We ran RPBE on Mg grain boundary diffusion along the Σ9 (221)[1-10] symmetric tilt boundary in fcc Al (remark: the same calculation in r2SCAN missed its lab check) and found that its migration barrier of the pair of substitutional Mg and a vacancy on Al sites (along [11-4]) is 0.82 eV, its migration barrier of the Mg interstitial or interstitialcy (along [1-10]) is 0.44 eV and its migration barrier of the Mg interstitial or interstitialcy (along [11-4]) is 0.79 eV.